Calculated properties

r2SCAN+U gives NaVO2 (No. 166) a volume of 10.4 Å³ per atom. HSE predicts that Sb2TeSe2 (No. 160) has a calculated band gap of 0.65 eV.